Sb_Te in diantimony tritelluride in C2/m (Wyckoff position 4i (0.43, 0, 0.14)) was studied in HSE06 hybrid DFT (remark: further charges may be stable), where its (+1/-1) charge transition level above the VBM equals 0.40 eV and its (+1/-1) charge transition level below the CBM equals 0.12 eV.
ScMn2Si2 in I4/mmm was studied in r2SCAN + spin-orbit coupling, where its Mn orbital magnetic moment (spin quantization axis along c) equals 0.020 μ_B and its orbital moment μL of Mn for spins parallel to the a axis equals 0.018 μ_B.
Within r2SCAN+rVV10, 197Au Mössbauer spectroscopy of AuScSnSe3 in Pnma is found to have a gold quadrupole splitting Δ of -3.57 mm/s, a main component Vzz of the EFG tensor at Au of -33.5 ×10²¹ V/m² and a η of the EFG at Au of 0.15.
TaV2B4 in Immm was studied in r2SCAN meta-GGA, where its spectral extent of optical hyperbolicity equals 0.00 eV.